First-principles data

r²SCAN+rVV10 gives a neutral Ag vacancy (site 5 of 5) in Ag14InSn (P4/mmm) (32-atom cell, from the pure elements) a formation energy of 0.75 eV.